DFT results

formula, space group, case, method, density of states within about 0.2 eV of the Fermi energy [states/eV per atom]
Y3Si, -, "(010) film, roughly 14 Å in thickness, outermost Y sites occupied by Lu", BEEF-vdW, 1.145
RuIr5Ga4(101) surface, #123, 11.2 Å slab, HSE06, 0.414
Pd6SnTe2, P-62m, "(10-10) surface, 19.3 Å film", SOGGA, 0.453
Mg3Y3PtPd2, #189, -, r²SCAN+SOC, 0.683